DFT results

According to r2SCAN+rVV10, SnPuLi₂Br₈ (P-1, triclinic) has an electron effective mass m_n* (density of states) of 12 m_0, a N_c at 300 K of 9.8e+20 per cm³, an energy distance to the next-lowest conduction band with the same spin orientation of 0.08 eV, a m_h* of 1.9 m_0, an effective hole mass for density of states calculations of 2.4 m_0 and an effective density of states in the valence band at 300 K of 9.3e+19 per cm³. According to r2SCAN+rVV10, SnSr₂Se₃ (P-3m1, trigonal) has an electron effective mass m_n* (density of states) of 0.34 m_0, a N_c at 300 K of 4.9e+18 per cm³, an energy separation between the two lowest conduction bands of 1.18 eV, a m_h* of 0.86 m_0, an effective hole mass for density of states calculations of 0.88 m_0 and an effective density of states in the valence band at 300 K of 2.1e+19 per cm³. At the r2SCAN meta-GGA level, TlSCN (Pbcm, orthorhombic) shows an electron effective mass m_n* (density of states) of 0.78 m_0, a N_c at 300 K of 1.7e+19 per cm³, an energy separation between the two lowest conduction bands of 0.00 eV, a m_h* of 0.72 m_0, an effective hole mass for density of states calculations of 0.72 m_0 and an effective density of states in the valence band at 300 K of 1.5e+19 per cm³. According to r2SCAN+rVV10, InN₂H₆F₃ (C2/m, monoclinic) has an electron effective mass m_n* (density of states) of 0.49 m_0, a N_c at 300 K of 8.6e+18 per cm³, an energy separation between the two lowest conduction bands of 3.52 eV, a m_h* of 2.1 m_0, an effective hole mass for density of states calculations of 5.7 m_0 and an effective density of states in the valence band at 300 K of 3.4e+20 per cm³.